DFT results

[r2SCAN+rVV10] benzotriazole adsorbed on amorphous SiO2 with 4.1 Si-CH3 per nm², coverage 0.69 per nm², intact (remark: one small patch, and a learned potential made the glass): deformation energy of the surface = 0.08 eV, E_def(adsorbate) = 0.01 eV, interaction energy between the distorted adsorbate and distorted surface = -0.97 eV, ΔEc,nl on adsorption (nonlocal dispersion term) = -0.58 eV